Crystal, Functional, Volume per atom [Å^3/atom]
monoclinic Al2Mo3O12, r²SCANh, 14.9